Calculated properties

F12K3Mn4 in No. 229 | r2SCAN+U | saturation magnetisation μ_0M_s: 0.80 T | spin polarization P at the Fermi energy: 100 %